Calculated properties

Formula  Symmetry  Case  Method  Remark  Surface energy [J/m2]
Sr3Ir2Ga4  C2/m  (010) surface, 8.9 Å film  DFT (PBEsol)  -  1.0
SrY2Ni4Ga2  C2/m  (110) surface, 7.6 Å film  vdW-DF2  doubtful: it includes the strain energy of another functional's geometry  1.0
Mg4Rh2PtAu  R-3m  (10-10) surface, 6.4 Å film  HSE06 hybrid DFT  doubtful: it includes the strain energy of another functional's geometry  1.7
ordered Ta0.5Nb0.5W(110)  P4/mmm, #123  4.5 Å thick  vdW-DF3-opt1  doubtful: it includes the strain energy of another functional's geometry  3.1
Fr3As(0001)  P6_3/mmc, #194  5.7 Å thick  HSE06 hybrid DFT  doubtful: it includes the strain energy of another functional's geometry  0.1
Zr2Ti2C3  C2/m  (001) surface, 5.3 Å film  WC  doubtful: it includes the strain energy of another functional's geometry  2.3
CdTl2GeS4(100)  I-42m, #121  7.7 Å thick  r2SCAN meta-GGA  -  0.2
CdK2SbH(010)  P2_1/m, #11  9.6 Å thick  mBEEF  doubtful: it includes the strain energy of another functional's geometry  0.3
scheelite-type hafnium germanate(101)  -  4.4 Å thick  HSE06 hybrid DFT  -  1.1
NaFrH2(100)  P4/nmm, #129  13.5 Å thick  PET-MAD-S 1.6 (machine-learned potential)  -  0.2
Cd3MgS3Se(11-20)  P3m1, #156  6.2 Å thick  MACE-MPA-0 (machine-learned potential)  -  0.4
Y2S3 (yttrium sesquisulfide)  Pnma, #62  (010) surface plane, 3.8 Å thick  r2SCAN+D3(BJ)  -  0.7
Pd6Pt2Nb(100)  C2/m, #12  11.1 Å thick  DFT (PBEsol)  -  2.0
Pt4Co(110)  I4/m, #87  4.3 Å thick  PBEsol+SOC  -  2.5
Al3AgTi2(11-20)  P3m1, #156  8.7 Å thick  r2SCAN meta-GGA  -  1.4
Ti5Se4(110)  I4/m, #87  20.3 Å thick  r2SCAN meta-GGA  -  0.6